Simulation summary

Ba2MgF6 (barium magnesium fluoride) [I4/mmm, no. 139]
functional: r2SCAN meta-GGA
electron DOS mass m_de: 0.69 m_e
effective density of states for electrons at T = 300 K: 1.4e+19 cm⁻³
splitting between the lowest and second-lowest conduction bands: 0.47 eV
hole effective mass m_p*: 4.7 m_e
hole density-of-states effective mass: 20 m_e
300 K effective density of valence-band states N_V: 2.2e+21 cm⁻³

NbO5P [Pna21, no. 33]
functional: r2SCAN meta-GGA
electron DOS mass m_de: 3.8 m_e
effective density of states for electrons at T = 300 K: 1.8e+20 cm⁻³
splitting between the lowest and second-lowest conduction bands: 0.00 eV
hole effective mass m_p*: 3.0 m_e
hole density-of-states effective mass: 6.4 m_e
300 K effective density of valence-band states N_V: 4.1e+20 cm⁻³

Cl6Cu2GeRb2 [C2/m, no. 12]
functional: r2SCAN+rVV10
electron DOS mass m_de: 0.41 m_e
effective density of states for electrons at T = 300 K: 6.7e+18 cm⁻³
splitting between the lowest and second-lowest conduction bands: 1.33 eV
hole effective mass m_p*: 2.5 m_e
hole density-of-states effective mass: 3.9 m_e
300 K effective density of valence-band states N_V: 1.9e+20 cm⁻³

C13H15F5OZn [P-1, no. 2]
functional: r2SCAN+rVV10
electron DOS mass m_de: 6.3 m_e
effective density of states for electrons at T = 300 K: 3.9e+20 cm⁻³
splitting between the lowest and second-lowest conduction bands: 0.08 eV
hole density-of-states effective mass: 17 m_e
300 K effective density of valence-band states N_V: 1.8e+21 cm⁻³
energy separation ΔE to the next valence band: 0.04 eV

F4O2OsRb2 [C2/m, no. 12]
functional: r2SCAN meta-GGA
electron DOS mass m_de: 11 m_e
effective density of states for electrons at T = 300 K: 9.2e+20 cm⁻³
splitting between the lowest and second-lowest conduction bands: 0.07 eV
hole effective mass m_p*: 16 m_e
hole density-of-states effective mass: 26 m_e
300 K effective density of valence-band states N_V: 3.4e+21 cm⁻³

Ag2CrFS2 [P-3m1, no. 164]
functional: r2SCAN meta-GGA
electron DOS mass m_de: 0.36 m_e
effective density of states for electrons at T = 300 K: 5.3e+18 cm⁻³
gap to the next-higher conduction band in the same spin channel: 0.64 eV
hole effective mass m_p*: 3.9 m_e
hole density-of-states effective mass: 6.0 m_e
300 K effective density of valence-band states N_V: 3.7e+20 cm⁻³

CaGeIrO5 [C2/c, no. 15]
functional: r2SCAN meta-GGA
electron DOS mass m_de: 4.1 m_e
effective density of states for electrons at T = 300 K: 2.1e+20 cm⁻³
gap to the next-higher conduction band in the same spin channel: 1.91 eV
hole effective mass m_p*: 1.6 m_e
hole density-of-states effective mass: 9.5 m_e
300 K effective density of valence-band states N_V: 7.4e+20 cm⁻³

CsCu2AuS2 (cesium copper gold sulfide) [C2/m, no. 12]
functional: r2SCAN+rVV10
electron DOS mass m_de: 0.85 m_e
effective density of states for electrons at T = 300 K: 2e+19 cm⁻³
splitting between the lowest and second-lowest conduction bands: 1.39 eV
hole effective mass m_p*: 0.69 m_e
hole density-of-states effective mass: 0.76 m_e
300 K effective density of valence-band states N_V: 1.7e+19 cm⁻³